Sb2Se3S (Cm) | r²SCAN+rVV10 (remark: doubtful: it includes the strain energy of another functional's geometry) | E_form -0.26 eV/atom